formula & space group & theory & remark & elastic Debye temperature [K] \\
\hline
CaNiF$_5$ & Immm & SevenNet-0 (machine-learned potential) & doubtful: it relaxed to a cell whose proportions differ from the given one's by over 8% & 371.5 \\